Simulation summary

P on a Si site at the Si-terminated NiSi2(111)/N-terminated TiN(111) coincidence interface, substituting on the most compressed Si site, one solute atom per 0.88 nm², matched at 7:12 surface cells, rotated by 10.9°, TiN strained by -2.8% and -2.8% | r2SCAN meta-GGA (remark: not checked against measurements; an idealized interface, with no sites tried inside the TiN) | E_seg vs. substitutional solute in bulk NiSi2 (E_seg < 0: segregation favored) 0.83 eV